Computed values

| Compound | Symmetry | Case | Functional | Remark | Result |
|---|---|---|---|---|---|
| In2O3 with an amorphous structure | - | In atom (bonded to 5 O; to 4 O without the defect; 3.52 Å from the defect) at interstitial H (charge -1; as a hydroxyl; nearest metals In at 2.6 Å, In at 2.7 Å, In at 2.8 Å, In at 3.5 Å and In at 3.6 Å) | r2SCAN | such values missed their lab check, which had only other elements; a learned potential made the glass; the structure isn't a minimum in HSE06; it may ionize in a larger cell; metals trap two of the electrons, and in HSE06 such forms are almost never as stable as charge +1; includes a lasting rearrangement of the glass; the sign means little, as η is near 1 | quadrupole coupling C_Q of ¹¹⁵In 224 MHz; field-gradient asymmetry η 0.95 |
| non-crystalline Ga-Zn oxide of metal composition Ga:Zn = 2:1 | - | Zn atom (neighbours O at 1.93, 1.95 and 1.96 Å; nearest metal Zn at 2.86 Å; 1.76 Å from the defect) at an O vacancy (charge +1; the missing O was bonded to 2 Ga and 2 Zn; nearest metals Zn at 1.8 Å, Zn at 1.8 Å, Ga at 2.1 Å, Ga at 2.4 Å and Ga at 3.5 Å) | LAK on r2SCAN geometries | a learned potential made the glass; this form is never the stable one in HSE06 | net s spin on the atom (in its PAW sphere) 0.020 electrons; net p spin on the atom (in its PAW sphere) 0.024 electrons; net d spin on the atom (in its PAW sphere) 0.015 electrons |
| non-crystalline Ga-Zn oxide of metal composition Ga:Zn = 1:1 | - | 10 O atoms (those within 4 Å of the defect) at an O vacancy (charge +2; the missing O was bonded to 2 Ga and 1 Zn; nearest metals Ga at 1.6 Å, Ga at 2.0 Å, Zn at 2.0 Å, Zn at 3.0 Å and Zn at 3.4 Å) | r2SCAN | not checked against measurements; a learned potential made the glass; includes a lasting rearrangement of the glass; without the cell's charged background, about 0.2 eV higher per unit of positive charge | mean initial-state O 1s binding-energy shift (relative to the same atoms without the defect) -0.06 eV |
| 4H-SiC | No. 186 | vacancy-Sc pair (v_{C}–Sc_{Si}), 4H phase, S = 1/2 center at the C h site and Si k site, net charge -2 e, local symmetry close to Cs | PBEsol on HSE06 geometries | - | net spin on all the C atoms 0.28 electrons; net spin on all the Sc atoms 0.20 electrons; net spin on all the Si atoms 0.53 electrons |